- La₃Mg intermetallic (Pm3̄m): r²SCAN unscreened plasma energy of free electrons 4.08 eV, least unscreened plasma energy over polarisations 4.00 eV, lowest plasmon 9.59 eV, plasmonic quality −ε1/ε2 at 633 nm 0.83, sunlight absorbed by an opaque piece 30 %, daylight through a 10 nm film 24 %
- LaZnGa₆ intermetallic (P4/mmm): r²SCAN plasma frequency 5.96 eV, rms Fermi velocity 9.90 ×10⁵ m/s, resistivity times mean free path 14.7 ×10⁻¹⁶ Ω m², lowest plasma frequency 3.18 eV, highest plasma frequency 6.95 eV, resistivity times mean free path along best axis 11.1 ×10⁻¹⁶ Ω m²